Simulation summary

the silver bismuth uranium sulfide Ag₂Bi₂US₆ [C2/m, no. 12] was studied in r²SCAN+rVV10, where its hole mass (at 9° from the normal to the bc plane) equals 5.1 m_e, its hole mass (at 9° from c) equals 15 m_e and its hole mass (along b) equals 22 m_e. the mercury iron chloride HgFeCl₂ [C2/m, no. 12] was studied in r²SCAN+U+rVV10, where its hole mass (along b) equals 0.41 m_e and its hole mass (along a) equals 0.63 m_e. the sodium aluminum telluride NaAlTe₂ [I4/mcm, no. 140] was studied in r²SCAN+rVV10, where its hole mass (in the ab plane) equals 0.45 m_e and its hole mass (along c) equals 1.4 m_e. the iron titanium tantalum oxide FeTiTaO₆ [P4₂nm, no. 102] was studied in r²SCAN+U, where its hole mass (in the ab plane) equals 1.8 m_e and its hole mass (along c) equals 2.6 m_e. Within DFT (r2SCAN), SrHg₂O₂Cl₂ [P2₁/c, no. 14] is found to have a hole mass (at 9° from c) of 2.7 m_e, a hole mass (along b) of 5.2 m_e and a hole mass (at 9° from the normal to the bc plane) of 30 m_e. Na2PtC2 [P-3m1] was studied in DFT (r2SCAN), where its hole mass (in the ab plane) equals 9.3 m_e and its hole mass (along c) equals 0.18 m_e. BiCuGe₂O₆ [C2/c, no. 15] was studied in DFT (r2SCAN), where its hole mass (at 8° from c) equals 9.6 m_e, its hole mass (along b) equals 28 m_e and its hole mass (at 8° from the normal to the bc plane) equals 29 m_e. the sodium lithium indium telluride NaLiIn₂Te₄ [I-4, no. 82] was studied in r²SCAN+rVV10, where its hole mass (in the ab plane) equals 0.96 m_e and its hole mass (along c) equals 0.67 m_e. intermetallic CsK₃Mg₂Sn₂ [Pm, no. 6] was studied in DFT (r2SCAN), where its hole mass (at 14° from [10−1]) equals 0.81 m_e, its hole mass (along b) equals 2.2 m_e and its hole mass (at 17° from [101]) equals 5.4 m_e. Within r²SCAN+rVV10, the rubidium thallium copper bromide RbTlCu₂Br₄ [I222, no. 23] is found to have a hole mass (along b) of 2.1 m_e, a hole mass (along a) of 2.3 m_e and a hole mass (along c) of 3.7 m_e. Within r²SCAN+rVV10, the sodium lithium thallium chloride NaLiTlCl₃ [P2₁/m, no. 11] is found to have a hole mass (at 8° from a) of 0.81 m_e, a hole mass (along b) of 3.6 m_e and a hole mass (at 8° from the normal to the ab plane) of 9.2 m_e. Within DFT (r2SCAN), PON [Cc, no. 9] is found to have a hole mass (normal to the bc plane) of 0.68 m_e, a hole mass (along b) of 2.7 m_e and a hole mass (along c) of 4.5 m_e. Within DFT (r2SCAN), the sodium thallium indium oxide Na₄TlIn₃O₈ [R-3m, no. 166] is found to have a hole mass (in the ab plane) of 2.9 m_e. the cesium rubidium thallium fluoride Cs₂RbTlF₄ [P2/m, no. 10] was studied in DFT (r2SCAN), where its hole mass (along b) equals 1.7 m_e, its hole mass (along [10−1]) equals 3.0 m_e and its hole mass (along [101]) equals 9.0 m_e. the rubidium copper plutonium chloride RbCuPuCl₅ [C2/c, no. 15] was studied in r²SCAN+rVV10, where its hole mass (normal to the bc plane) equals 10 m_e, its hole mass (along b) equals 13 m_e and its hole mass (along c) equals 17 m_e. Within DFT (r2SCAN), NbON [P2₁/m, no. 11] is found to have a hole mass (along b) of 1.1 m_e, a hole mass (at 10° from c) of 1.3 m_e and a hole mass (at 10° from the normal to the bc plane) of 1.6 m_e. Within r²SCAN+rVV10, K₂NaAsCl₆ [R-3, no. 148] is found to have a hole mass (in the ab plane) of 10 m_e and a hole mass (along c) of 1.9 m_e. Within r²SCAN+U, Ba₂NiMnClF₇ [P2₁/m, no. 11] is found to have a hole mass (along b) of 4.0 m_e. the lead chromium rhenium oxide PbCrReO₆ [P312, no. 149] was studied in r²SCAN+U, where its hole mass (in the ab plane) equals 0.73 m_e and its hole mass (along c) equals 0.57 m_e. Within DFT (r2SCAN), BiTiSbO6 [P312] is found to have a hole mass (in the ab plane) of 0.79 m_e and a hole mass (along c) of 0.53 m_e. Within DFT (r2SCAN), AgTaP2O6(P2O7) [P212121] is found to have a hole mass (along a) of 14 m_e. CsCu2IBrCl [P21/m] was studied in r²SCAN+rVV10, where its hole mass (at 2° from c) equals 1.2 m_e, its hole mass (along b) equals 2.7 m_e and its hole mass (at 2° from the normal to the bc plane) equals 30 m_e. CsZnPO4 [Pna21] was studied in DFT (r2SCAN), where its hole mass (along a) equals 18 m_e and its hole mass (along c) equals 21 m_e. BiMnGeO5 [C2/c] was studied in r²SCAN+U, where its hole mass (along b) equals 5.2 m_e, its hole mass (at 17° from the normal to the ab plane) equals 6.8 m_e and its hole mass (at 17° from a) equals 14 m_e. CsGdTeS [P-6m2, no. 187] was studied in r²SCAN+rVV10, where its hole mass (in the ab plane) equals 0.61 m_e. MnO(SeO₄) [C2/c, no. 15] was studied in r²SCAN+U, where its hole mass (at 4° from c) equals 0.79 m_e, its hole mass (along b) equals 7.9 m_e and its hole mass (at 4° from the normal to the bc plane) equals 12 m_e. Sr₂Ag(PO₄)₂ [C2/m, no. 12] was studied in DFT (r2SCAN), where its hole mass (along b) equals 1.5 m_e, its hole mass (at 5° from a) equals 3.5 m_e and its hole mass (at 5° from the normal to the ab plane) equals 35 m_e. Within DFT (r2SCAN), the sodium protactinium tantalum nitride Na₃Pa₂TaN₆ [C2/m, no. 12] is found to have a hole mass (along a) of 0.97 m_e, a hole mass (along b) of 1.4 m_e and a hole mass (normal to the ab plane) of 6.3 m_e. Within DFT (r2SCAN), K₃TmSi₂O₇ [P6₃/mcm, no. 193] is found to have a hole mass (in the ab plane) of 1.5 m_e and a hole mass (along c) of 9.0 m_e. Within r²SCAN+rVV10, C₇H₁₂Cl₂O [P-1, no. 2] is found to have a hole mass (at 25° from [1−1−1]) of 23 m_e. scheelite-type BaWO4 [I41/a] was studied in DFT (r2SCAN), where its hole mass (in the ab plane) equals 3.7 m_e and its hole mass (along c) equals 9.4 m_e. Within r²SCAN+rVV10, RbInBr2 [Pmmn] is found to have a hole mass (along b) of 0.33 m_e, a hole mass (along a) of 5.5 m_e and a hole mass (along c) of 9.5 m_e.